We ran DFT-r2SCAN on Fe substituting for Mn (site 2 of 4) in Mn13Si3 [Pm-3m] (1 in 26) (remark: doubtful) and found that its substitutional energy is 0.63 eV. When a W-for-Ca substitution (W_Ca) in rhombohedral Al9Y2Ca [R-3m] (1 out of 4) is calculated with DFT-HSE06 (remark: doubtful), the substitutional energy is 2.83 eV. When a Ga-for-Al substitution (Ga_Al) (next to 6 Al, 2 Nb, 2 Ti and 2 W) in tetragonal Al5WNbTi [P4/mmm] (1 out of 20) is calculated with DFT-HSE06 (remark: doubtful: it includes the strain energy of another functional's geometry), the substitutional energy is 0.14 eV. We ran DFT-HSE06 on a Ga-for-Al substitution (Ga_Al) in tetragonal Al2ZnY3 [P4/mmm] (1 out of 8) (remark: doubtful: it includes the strain energy of another functional's geometry) and found that its substitutional energy is -0.30 eV.